Computed values

Formula, Symmetry, Case, lab value, Theory, Remark, Result
H-phase AlCTi₂, -, -, -, PET-MAD-S 1.6 (machine-learned potential), -, average volume per atom 13.9 Å³/atom
Hf2TiSe4Te2, P3m1, +2.25% shear strain between [11-20] and [0001], -, DFT-LDA, -, calculated bandgap 0.00 eV
GaRh₃, #139, -, -, HSE06 hybrid DFT, -, formation enthalpy -0.49 eV atom⁻¹
AsMo₃P₂, #155, -, -, PET-OMAD-S (machine-learned potential), -, compression modulus 207 GPa
ordered GaP₀.₂Sb₀.₈, #160, -, -, DFT (PBEsol), -, compression modulus 56 GPa
Mg₃O₈Si₂Zn, #8, under uniaxial strain of +3% in the [001] direction, -, r2SCAN meta-GGA, -, lowest q = 0 optical phonon frequency ν_opt (minus sign if imaginary) 81.00 1/cm
BaF₆VZn, #149, -, -, MACE-MPA-0+D3(BJ) (machine-learned potential), -, Voigt–Reuss–Hill shear modulus 18.51 GPa; Hill-averaged Young's modulus 50.39 GPa; single-crystal elastic constant C11 92.86 GPa; single-crystal elastic constant C12 56.95 GPa; single-crystal elastic constant C13 47.02 GPa; single-crystal elastic constant C33 69.12 GPa
Ga₂IrLuRu, #119, -, -, r²SCAN+SOC, -, formation enthalpy -0.58 eV atom⁻¹
GaNaO₈Se₂, #12, -, -, HSE06 hybrid DFT, doubtful, reciprocal of the direction-averaged inverse hole effective mass 1.947 m0
AlAuBa₂, #38, -, -, DFT-LDA, -, formation enthalpy -0.45 eV atom⁻¹
Ba2CrSbO6, Fm-3m, -0.75% biaxial strain in the (111) plane, -, r2SCAN meta-GGA, -, average volume per atom 13.0 Å³/atom
BaBiBrZn, #166, -, -, PET-OMAD-S (machine-learned potential), -, lowest q = 0 optical phonon frequency ν_opt (minus sign if imaginary) 21.71 1/cm
AlYO3, P21/m, -, -, B3LYP, -, calculated bandgap 4.62 eV
Al₃CoRu₂, #123, -, -, MS-PBEl, -, average volume per atom 12.8 Å³/atom
AlGeO₈Sc₃, #8, -, -, MACE-MPA-0+D3(BJ) (machine-learned potential), -, compression modulus 130 GPa
AlPd3, Pm-3m, -, -, GW (G₀W₀@PBEsol), -, N(E) within ~0.2 eV of E_F 0.827 states/eV per atom; avg. Fermi velocity v_F 3.595 10⁵ m/s
As₂CaZn₂, #164, constrained to the CaCd₂As₂ lattice, -, DFT (PBEsol), -, avg. NN distance r_NN 2.715 angstrom; mean bond length between the Zn site and its 7 nearest neighbours 2.850 angstrom
PdV₅, #65, -, -, PET-MAD-S 1.6 (machine-learned potential), -, compression modulus 170 GPa
C₄NbW₃, #187, -, -, WC, -, calculated bandgap 0.00 eV
Hf2AuAg3, P4mm, -, -, mBEEF, -, calculated bandgap 0.00 eV
cubic BaCl₂, #225, -, -, DFT (PBEsol), -, highest zone-center phonon frequency of the computed cell 164.3 1/cm
O₅SeY₂, #39, constrained to the Bi₂SeO₅ lattice, -, r²SCAN+D3(BJ), -, lowest q = 0 optical phonon frequency ν_opt (minus sign if imaginary) -87.32 1/cm
AlGa₃O₈Zn₂, #166, biaxially strained by +1.5% in the (0001) plane, -, r2SCAN meta-GGA, without LO-TO splitting, highest optical phonon frequency at Γ 705 1/cm
Ga2O3, R-3, at 3 GPa, "Ga2O3 (β) at ambient pressure: band gap 4.6 eV (bulk sample, REELS)", B1WC, -, calculated bandgap 4.48 eV
CsO₃RbSn₂, #166, -, -, r²SCAN-L, -, reciprocal of the direction-averaged inverse hole effective mass 0.279 m0
Ir₂Si₂Sr, #139, -, -, PET-OMAD-S (machine-learned potential), -, average volume per atom 17.5 Å³/atom
Ag₂Ba₂S₂Se, #12, biaxially strained by +3% in the (001) plane, -, r2SCAN meta-GGA, -, average volume per atom 29.7 Å³/atom
CaSe₃TeZn₃, #160, -, -, AM05, -, reciprocal of the direction-averaged inverse hole effective mass 0.266 m0
B₃GaN₃P, #160, -, -, HSE06 hybrid DFT, -, average volume per atom 8.6 Å³/atom
LuY₄, #87, constrained to the LaY₄ lattice, -, r2SCAN meta-GGA, -, ρ × λ parallel to the c axis 10.96 10⁻¹⁶ Ω m²
CaP₄Pt₂, #139, -, -, DFT (PBEsol), -, formation enthalpy -0.59 eV atom⁻¹
CGe₃Si₆Sn₂, #5, biaxially strained by -0.8% in the (001) plane, -, optB86b-vdW, -, calculated bandgap 0.00 eV